First-principles data

ZrIrGa (space group No. 62) was studied in r2SCAN, where its ρλ along the worst axis equals 23.4 ×10⁻¹⁶ Ω m².
ScHfPt₄In₂ (space group No. 187) was studied in r2SCAN, where its N(EF) equals 0.55 per eV per atom.
Within r2SCAN, CaIr2Al4 (space group Pnma) is found to have a mean atomic volume of 17.3 A^3/atom.
CsCu2OsCl8 (space group C2/m) was studied in r2SCAN+rVV10, where its net magnetic moment μ equals 0.25 Bohr magnetons per atom.
Within r2SCAN, Mo₆FeNi₃N₂ (space group No. 4) is found to have an intraband plasma frequency of 1.41 eV, an rms Fermi velocity ⟨v_F²⟩^(1/2) of 1.24 ×10⁵ m/s, an interconnect figure of merit ρλ of 33.4 ×10⁻¹⁶ Ω m², a ħω_p,min of 1.29 eV, a max. plasma freq. of 1.54 eV and a resistivity × MFP along the best axis of 28.5 ×10⁻¹⁶ Ω m².
RbTbSnBr6 (space group P312) was studied in r2SCAN+rVV10 shifted to the HSE06 gap, where its n(0) equals 1.90, its ε_inf equals 3.62, its n at 589 nm equals 1.98, its Δn(λ → ∞) equals 0.056, its double refraction for 589 nm light equals 0.073 and its Abbe number equals 17.
C9H18Cl2N6OS (space group P-1) was studied in r2SCAN+rVV10, where its mh* along [111̄] equals 1.5 m0 and its hole effective mass at 4° from [11̄1̄] equals 28 m0.
Within r2SCAN, InSn5 (space group Cmmm) is found to have a mean atomic volume of 27.1 A^3/atom.